Calculated properties

Meep, on r²SCAN+rVV10 with the gap of HSE06 gives Hg$_2$ReO$_5$ (mercury rhenium oxide) (P$\bar{1}$) a flat-lens zone efficiency at λ = 532 nm of 43.3 %. Meep, on r²SCAN with the gap of HSE06 gives KNaO$_3$Te (P$\bar{3}$) a flat-lens zone efficiency at λ = 532 nm of 16.1 %. Meep, on r²SCAN with the gap of HSE06 gives K$_3$Tl(TeO$_3$)$_2$ (P$\bar{3}$) a flat-lens zone efficiency at λ = 532 nm of 20.8 %. Meep, on r²SCAN+rVV10 with the gap of HSE06 gives SiS$_2$ (silicon disulfide) (P2$_1$/c) a flat-lens zone efficiency at λ = 532 nm of 41.9 %. Meep, on r²SCAN with the gap of HSE06 gives Ba3Si2B6O16 (P-1) a flat-lens zone efficiency at λ = 532 nm of 12.5 %. Meep, on r²SCAN with the gap of HSE06 predicts that Pb$_2$TeO$_5$ (C2/c) has a flat-lens zone efficiency at λ = 532 nm of 49 %. Meep, on r²SCAN with the gap of HSE06 gives K$_2$Hg$_3$Ge$_2$Se$_8$ (Aea2) a flat-lens zone efficiency at λ = 532 nm of 73.4 %. Meep, on r²SCAN with the gap of HSE06 gives SrCaTi$_2$O$_6$ (strontium calcium titanium oxide) (Cmcm) a flat-lens zone efficiency at λ = 532 nm of 47.4 %. Meep, on r²SCAN+rVV10 with the gap of HSE06 gives CdZn3Se4 (P-43m) a flat-lens zone efficiency at λ = 532 nm of 41 %. Meep, on r²SCAN predicts that Ca$_3$UN$_4$ (calcium uranium nitride) (I4/mmm) (gap: own, wavelength: 532, pitch: 239, height: 266) has a flat-lens zone efficiency at λ = 532 nm of 10.8 %. Meep, on r²SCAN with the gap of HSE06 gives zinc aluminate spinel a flat-lens zone efficiency at λ = 532 nm of 14.6 %. Meep, on r²SCAN with the gap of HSE06 gives BaBi$_2$O$_4$ (barium bismuth oxide) (C2/m) (gap: own, wavelength: 532, pitch: 239, height: 266) a flat-lens zone efficiency at λ = 532 nm of 27 %. Meep, on r²SCAN gives Tl$_2$PbZrSe$_4$ (thallium lead zirconium selenide) (C2/c) (gap: own, wavelength: 532, pitch: 239, height: 266) a flat-lens zone efficiency at λ = 532 nm of 10 %. Meep, on r²SCAN with the gap of HSE06 predicts that Mg$_3$Nb$_6$O$_{11}$ (magnesium niobium oxide) (P$\bar{3}$m1) has a flat-lens zone efficiency at λ = 532 nm of 51.1 %.